Simulation summary

r2SCAN run on tetragonal Ag₄Zn₃Al (I4/mmm, No. 139) finished: plasma energy ħω_p = 8.28 eV, root-mean-square Fermi velocity = 13.5 ×10⁵ m/s, electrical resistivity times electron MFP = 9.96 ×10⁻¹⁶ Ω m², ħω_p,min = 8.06 eV, Drude plasma energy (maximum over directions) = 8.39 eV, best-axis ρλ = 9.59 ×10⁻¹⁶ Ω m²
r2SCAN run on hexagonal Rh₆Ge₂Si (P6̄2m, No. 189) finished: plasma energy ħω_p = 2.70 eV, root-mean-square Fermi velocity = 2.18 ×10⁵ m/s, electrical resistivity times electron MFP = 16.5 ×10⁻¹⁶ Ω m², ħω_p,min = 2.22 eV, Drude plasma energy (maximum over directions) = 2.90 eV, best-axis ρλ = 14.0 ×10⁻¹⁶ Ω m²
r2SCAN run on Sc3Pd4In (R-3m) finished: plasma energy ħω_p = 4.26 eV, root-mean-square Fermi velocity = 4.94 ×10⁵ m/s, electrical resistivity times electron MFP = 14.2 ×10⁻¹⁶ Ω m², ħω_p,min = 4.20 eV, Drude plasma energy (maximum over directions) = 4.38 eV, best-axis ρλ = 13.6 ×10⁻¹⁶ Ω m²
r2SCAN run on hexagonal ZrPtAl (P6̄2c, No. 190) finished: plasma energy ħω_p = 2.09 eV, root-mean-square Fermi velocity = 2.04 ×10⁵ m/s, electrical resistivity times electron MFP = 27.1 ×10⁻¹⁶ Ω m², ħω_p,min = 1.20 eV, Drude plasma energy (maximum over directions) = 3.20 eV, best-axis ρλ = 12.9 ×10⁻¹⁶ Ω m²
r2SCAN run on hexagonal ScAuAl (P6̄2c, No. 190) finished: plasma energy ħω_p = 2.95 eV, root-mean-square Fermi velocity = 3.92 ×10⁵ m/s, electrical resistivity times electron MFP = 25.4 ×10⁻¹⁶ Ω m², ħω_p,min = 2.01 eV, Drude plasma energy (maximum over directions) = 4.24 eV, best-axis ρλ = 13.8 ×10⁻¹⁶ Ω m²
r2SCAN run on NpCo2B6 (Immm) finished: plasma energy ħω_p = 2.18 eV, root-mean-square Fermi velocity = 2.64 ×10⁵ m/s, electrical resistivity times electron MFP = 28.9 ×10⁻¹⁶ Ω m², ħω_p,min = 1.25 eV, Drude plasma energy (maximum over directions) = 3.27 eV, best-axis ρλ = 13.4 ×10⁻¹⁶ Ω m²
r2SCAN run on tetragonal SrCrRuP₂ (I4̄m2, No. 119) finished: plasma energy ħω_p = 3.47 eV, root-mean-square Fermi velocity = 5.18 ×10⁵ m/s, electrical resistivity times electron MFP = 21.6 ×10⁻¹⁶ Ω m², ħω_p,min = 1.34 eV, Drude plasma energy (maximum over directions) = 4.14 eV, best-axis ρλ = 15.2 ×10⁻¹⁶ Ω m²
r2SCAN+rVV10 run on La2IrS (R-3m) finished: plasma energy ħω_p = 3.58 eV, root-mean-square Fermi velocity = 4.62 ×10⁵ m/s, electrical resistivity times electron MFP = 19.0 ×10⁻¹⁶ Ω m², ħω_p,min = 3.51 eV, Drude plasma energy (maximum over directions) = 3.72 eV, best-axis ρλ = 16.0 ×10⁻¹⁶ Ω m²
r2SCAN+rVV10 run on monoclinic RbNa₂Te₄ (C2/c, No. 15) finished: plasma energy ħω_p = 3.82 eV, root-mean-square Fermi velocity = 7.51 ×10⁵ m/s, electrical resistivity times electron MFP = 29.0 ×10⁻¹⁶ Ω m², ħω_p,min = 0.73 eV, Drude plasma energy (maximum over directions) = 5.08 eV, best-axis ρλ = 17.7 ×10⁻¹⁶ Ω m²
r2SCAN run on orthorhombic Ta₃WB₄ (Amm2, No. 38) finished: plasma energy ħω_p = 5.26 eV, root-mean-square Fermi velocity = 6.54 ×10⁵ m/s, electrical resistivity times electron MFP = 12.0 ×10⁻¹⁶ Ω m², ħω_p,min = 4.60 eV, Drude plasma energy (maximum over directions) = 5.75 eV, best-axis ρλ = 10.2 ×10⁻¹⁶ Ω m²
r2SCAN run on Pt2ZnGa4 (R-3m) finished: plasma energy ħω_p = 6.32 eV, root-mean-square Fermi velocity = 7.90 ×10⁵ m/s, electrical resistivity times electron MFP = 10.8 ×10⁻¹⁶ Ω m², ħω_p,min = 4.12 eV, Drude plasma energy (maximum over directions) = 7.17 eV, best-axis ρλ = 8.69 ×10⁻¹⁶ Ω m²
r2SCAN run on rhombohedral Ba₃Rh₇Zn₂ (R3̄m, No. 166) finished: plasma energy ħω_p = 2.93 eV, root-mean-square Fermi velocity = 2.80 ×10⁵ m/s, electrical resistivity times electron MFP = 17.2 ×10⁻¹⁶ Ω m², ħω_p,min = 1.58 eV, Drude plasma energy (maximum over directions) = 3.41 eV, best-axis ρλ = 12.9 ×10⁻¹⁶ Ω m²
r2SCAN run on tetragonal Co₂ZnGa (P4/mmm, No. 123) finished: plasma energy ħω_p = 3.94 eV, root-mean-square Fermi velocity = 3.65 ×10⁵ m/s, electrical resistivity times electron MFP = 12.4 ×10⁻¹⁶ Ω m², ħω_p,min = 3.85 eV, Drude plasma energy (maximum over directions) = 3.99 eV, best-axis ρλ = 12.2 ×10⁻¹⁶ Ω m²
r2SCAN run on orthorhombic ScZn₂Al (Ama2, No. 40) finished: plasma energy ħω_p = 4.78 eV, root-mean-square Fermi velocity = 6.06 ×10⁵ m/s, electrical resistivity times electron MFP = 14.0 ×10⁻¹⁶ Ω m², ħω_p,min = 4.49 eV, Drude plasma energy (maximum over directions) = 5.04 eV, best-axis ρλ = 11.6 ×10⁻¹⁶ Ω m²
r2SCAN run on cubic TiNi₁₀B₃ (Fm3̄m, No. 225) finished: plasma energy ħω_p = 2.72 eV, root-mean-square Fermi velocity = 2.38 ×10⁵ m/s, electrical resistivity times electron MFP = 17.5 ×10⁻¹⁶ Ω m²
r2SCAN run on Hf3Zr5N8 (R-3m) finished: plasma energy ħω_p = 7.39 eV, root-mean-square Fermi velocity = 8.87 ×10⁵ m/s, electrical resistivity times electron MFP = 8.32 ×10⁻¹⁶ Ω m², ħω_p,min = 7.03 eV, Drude plasma energy (maximum over directions) = 7.57 eV, best-axis ρλ = 8.03 ×10⁻¹⁶ Ω m²
r2SCAN run on hexagonal GaHfTa₂N₂ (P6₃/mmc, No. 194) finished: plasma energy ħω_p = 4.35 eV, root-mean-square Fermi velocity = 4.93 ×10⁵ m/s, electrical resistivity times electron MFP = 13.7 ×10⁻¹⁶ Ω m², ħω_p,min = 3.20 eV, Drude plasma energy (maximum over directions) = 4.82 eV, best-axis ρλ = 11.6 ×10⁻¹⁶ Ω m²
r2SCAN run on tetragonal La₅CdSi₂ (I4/mcm, No. 140) finished: plasma energy ħω_p = 1.86 eV, root-mean-square Fermi velocity = 2.12 ×10⁵ m/s, electrical resistivity times electron MFP = 32.2 ×10⁻¹⁶ Ω m², ħω_p,min = 1.79 eV, Drude plasma energy (maximum over directions) = 2.01 eV, best-axis ρλ = 29.3 ×10⁻¹⁶ Ω m²
r2SCAN run on tetragonal TiCr₃Ni₁₂ (P4/mmm, No. 123) finished: plasma energy ħω_p = 3.12 eV, root-mean-square Fermi velocity = 2.26 ×10⁵ m/s, electrical resistivity times electron MFP = 14.8 ×10⁻¹⁶ Ω m², ħω_p,min = 2.42 eV, Drude plasma energy (maximum over directions) = 3.42 eV, best-axis ρλ = 12.0 ×10⁻¹⁶ Ω m²
r2SCAN run on tetragonal Ni₄ZnAl₅ (P4/mmm, No. 123) finished: plasma energy ħω_p = 5.82 eV, root-mean-square Fermi velocity = 7.30 ×10⁵ m/s, electrical resistivity times electron MFP = 11.0 ×10⁻¹⁶ Ω m², ħω_p,min = 5.32 eV, Drude plasma energy (maximum over directions) = 6.05 eV, best-axis ρλ = 10.1 ×10⁻¹⁶ Ω m²
r2SCAN run on trigonal Hf₂Ti₃N₄ (P3̄m1, No. 164) finished: plasma energy ħω_p = 4.05 eV, root-mean-square Fermi velocity = 4.42 ×10⁵ m/s, electrical resistivity times electron MFP = 13.9 ×10⁻¹⁶ Ω m², ħω_p,min = 3.82 eV, Drude plasma energy (maximum over directions) = 4.47 eV, best-axis ρλ = 11.5 ×10⁻¹⁶ Ω m²
r2SCAN run on Mg2Ag5Au (Pbam) finished: plasma energy ħω_p = 7.57 eV, root-mean-square Fermi velocity = 11.8 ×10⁵ m/s, electrical resistivity times electron MFP = 10.5 ×10⁻¹⁶ Ω m², ħω_p,min = 7.45 eV, Drude plasma energy (maximum over directions) = 7.69 eV, best-axis ρλ = 10.2 ×10⁻¹⁶ Ω m²
r2SCAN+U+rVV10 run on monoclinic MoICl₃ (Cc, No. 9) finished: plasma energy ħω_p = 0.45 eV, root-mean-square Fermi velocity = 1.37 ×10⁵ m/s, electrical resistivity times electron MFP = 349 ×10⁻¹⁶ Ω m², ħω_p,min = 0.37 eV, Drude plasma energy (maximum over directions) = 0.52 eV, best-axis ρλ = 278 ×10⁻¹⁶ Ω m²
r2SCAN run on cubic Zr₃Zn (Pm3̄n, No. 223) finished: plasma energy ħω_p = 3.59 eV, root-mean-square Fermi velocity = 3.10 ×10⁵ m/s, electrical resistivity times electron MFP = 14.4 ×10⁻¹⁶ Ω m²